Computed values

Calculations on the recoil ejection of Cu from the surface of clean Cu(111) surface after addition of 9.1 O/nm² (kick along the outward normal to Cu, 6 Cu-Cu and 2 Cu-O bonds to the surface, 0.75 Å below the highest atom, 0.66 nm² cell at 0 K) with r2SCAN molecular dynamics (remark: not checked against measurements) yield an outward kinetic energy of the emitted copper atom far from the surface, estimated for a recoil of 8.158 eV of 1.13 eV.